Simulation summary

Compound & Symmetry & Method & Result \\
\hline
Sc$_2$Rh$_5$SnSi$_2$ & P4/mbm & r²SCAN & bare Drude plasma energy 4.03 eV; minimum unscreened plasma energy over polarizations 2.06 eV; energy of the lowest plasmon mode 18.52 eV; solar-weighted absorptance of an optically thick sample 46 %; visible transmittance T$_{vis}$ at a film thickness of 10 nm 27 %; width of the energy range where the principal components of Re ε differ in sign 0.00 eV \\
Ta$_4$GeC$_2$ & Cmcm & r²SCAN & bare Drude plasma energy 3.30 eV; minimum unscreened plasma energy over polarizations 2.93 eV; energy of the lowest plasmon mode 22.02 eV; solar-weighted absorptance of an optically thick sample 41 %; visible transmittance T$_{vis}$ at a film thickness of 10 nm 19 %; width of the energy range where the principal components of Re ε differ in sign 0.00 eV \\
Mg$_3$Rh$_2$In$_2$ & R$\bar{3}$m & r²SCAN & bare Drude plasma energy 5.20 eV; minimum unscreened plasma energy over polarizations 3.61 eV; energy of the lowest plasmon mode 12.82 eV; negative of the ratio of the real to the imaginary part of the permittivity at 633 nm 0.08; solar-weighted absorptance of an optically thick sample 41 %; visible transmittance T$_{vis}$ at a film thickness of 10 nm 34 % \\
Ba$_2$PtAg$_3$In$_4$ & P$\bar{4}$m2 & r²SCAN & bare Drude plasma energy 4.45 eV; minimum unscreened plasma energy over polarizations 3.39 eV; energy of the lowest plasmon mode 9.53 eV; negative of the ratio of the real to the imaginary part of the permittivity at 633 nm 0.98; solar-weighted absorptance of an optically thick sample 33 %; visible transmittance T$_{vis}$ at a film thickness of 10 nm 38 % \\